1. hydrogen-terminated silicon (111) with one hydrogen atom on every surface atom, band of the rock of CH3 bonded to N (mixed with the rock of CH3 bonded to C; the higher in wavenumber of 2 such; 3 modes per cell) at the reacting site after the step Si-H* + Hf(NEtMe)4 → Si-Hf(NEtMe)3* + HNEtMe, cell area 1.2 nm²: GGA-PBEsol (remark: not checked against measurements; the product may have lower forms) infrared band strength per cell for out-of-plane polarisation 19 km/mol
2. α-cristobalite SiO2(101) slab bearing 4.9 single silanols (≡Si-OH) per square nanometer of surface, band of the O-H stretch of weakly hydrogen-bonded OH bonded to Si (the higher in wavenumber of 2 such; one mode per cell) at the reacting site before the step Hf-O-H* + ZrCl4 → Hf-O-ZrCl3* + HCl (earlier: HfCl4 binds at O-H and loses Cl as HCl, then H2O replaces the grafted group's Cl with OH, releasing HCl (three times)), cell area 1.6 nm²: rev-vdW-DF2 (remark: not checked against measurements) infrared band strength per cell for out-of-plane polarisation 14 km/mol